Q: What does DFT-HSE06 give for V(O)-C(O) in baddeleyite-type hafnium dioxide (4-fold Hf-coordinated O site (mean distance 2.20 Å) and 4-fold Hf-coordinated O site (mean distance 2.20 Å), total magnetic moment 1 μB for q = -1 and 0 μB for q = -2, metastable configuration for q = -1) (remark: such energies were too low in their lab check)?
A: The classical (Franck-Condon) emission energy for radiative electron capture at charge -1 is 0.46 eV and the E_abs for electron photoemission to the conduction band from q = -2 (vertical) is 2.25 eV.